sinoite (Si₂N₂O), N_{O}–N_{O} complex, charge -1, spin 1/2, about Cs symmetry, nucleus: Si with 1 O at 1.62 Å and 3 N at 1.72 Å, 4.17 Å from the atom with the most spin, mean of 2 alike; DD-PBE0 on HSE06 geometries (remark: this charge is never the stable one; the isotropic part lacks core polarization); isotropic part of the ²⁹Si hyperfine tensor: -4.67 MHz; b(²⁹Si) (A∥ = a + 2b): -0.64 MHz
4H-SiC (P63mc), B on C's site next to Be on Si's site, 4H polytype, charge 0, spin 1/2, on the hexagonal site of Si and the quasi-cubic site of C, about Cs symmetry, nucleus: Si with 4 C at 1.86 to 1.90 Å, 3.68 Å from the atom with the most spin, mean of 2 alike; DD-PBE0 on HSE06 geometries (remark: this charge is never the stable one; probably depends on the cell's size; the isotropic part lacks core polarization); isotropic part of the ²⁹Si hyperfine tensor: 9.02 MHz; b(²⁹Si) (A∥ = a + 2b): -0.61 MHz
α-quartz SiO2 (P3221), Al on Si's site next to interstitial Na, charge +1, spin 1/2, about C1 symmetry, nucleus: Si with 4 O at 1.60 to 1.62 Å, 3.57 Å from the atom with the most spin; HSE06 hybrid DFT (remark: HSE06, which gave the structure, may spread the hole too far; the isotropic part lacks core polarization); isotropic part of the ²⁹Si hyperfine tensor: 10.4 MHz; b(²⁹Si) (A∥ = a + 2b): -0.40 MHz
zinc-blende SiGe (F-43m), Re on Si's site, an ordered alloy, charge 0, spin 1/2, about D2d symmetry, nucleus: Si with 4 Ge at 2.40 Å, 7.85 Å from the atom with the most spin, mean of 4 alike; r²SCAN on HSE06 geometries (remark: the isotropic part lacks core polarization); isotropic part of the ²⁹Si hyperfine tensor: 2.18 MHz; b(²⁹Si) (A∥ = a + 2b): 0.16 MHz
diamond cubic Si (Fd-3m), Se_{Si}–B_{Si} complex, charge 0, spin 1/2, about Cs symmetry, nucleus: Si with 4 Si at 2.36 Å, 5.85 Å from the atom with the most spin, mean of 4 alike; HSE06 hybrid DFT (remark: probably depends on the cell's size; the isotropic part lacks core polarization); isotropic part of the ²⁹Si hyperfine tensor: -14.9 MHz; b(²⁹Si) (A∥ = a + 2b): -0.40 MHz
HfSiO4 (I41/amd), Cu on Hf's site, charge -2, spin 1/2, about C2v symmetry, nucleus: Si with 4 O at 1.62 to 1.64 Å, 3.51 Å from the atom with the most spin, mean of 2 alike; PBEsol on HSE06 geometries (remark: the isotropic part lacks core polarization); isotropic part of the ²⁹Si hyperfine tensor: -10.9 MHz; b(²⁹Si) (A∥ = a + 2b): -1.55 MHz
orthorhombic HfO₂ (Pca2₁), Zr_{Hf}–Si_{Hf} complex, charge +1, spin 1/2, about C1 symmetry, nucleus: Si with 6 O at 1.78 to 1.87 Å, part of the defect, 1.78 Å from the atom with the most spin; r²SCAN on HSE06 geometries (remark: the electron may be partly the host's own; the isotropic part lacks core polarization); isotropic part of the ²⁹Si hyperfine tensor: 29.9 MHz; b(²⁹Si) (A∥ = a + 2b): -0.42 MHz
beta-Si₃N₄ (P6₃/m), Ti_{Si}–P_{Si} complex, charge 0, spin 1/2, about C1 symmetry, nucleus: Si with 4 N at 1.67 to 1.76 Å, 2.95 Å from the atom with the most spin; HSE06 hybrid DFT (remark: the isotropic part lacks core polarization); isotropic part of the ²⁹Si hyperfine tensor: -22.8 MHz; b(²⁹Si) (A∥ = a + 2b): -0.88 MHz